trigonal InGeAsO6 in #163 by r²SCAN+rVV10 => net magnetic moment μ 0.0 μB per atom
Be11GeSe12 in P-31m by r²SCAN => density 3.89 g/cm3, energy relative to the most stable decomposition products 491 meV atom⁻¹, crystal binding energy relative to isolated atoms 3.56 eV/atom, electronic DOS g(EF) 0.15 per eV per atom
monoclinic Li3Cd2SbO6 in #12 by r²SCAN => density 5.73 g/cm3, energy relative to the most stable decomposition products 26 meV atom⁻¹, crystal binding energy relative to isolated atoms 3.95 eV/atom
trigonal Ac3O4 in #164 by r²SCAN => density 8.55 g/cm3, energy relative to the most stable decomposition products 21 meV atom⁻¹, crystal binding energy relative to isolated atoms 6.54 eV/atom, electronic DOS g(EF) 0.07 per eV per atom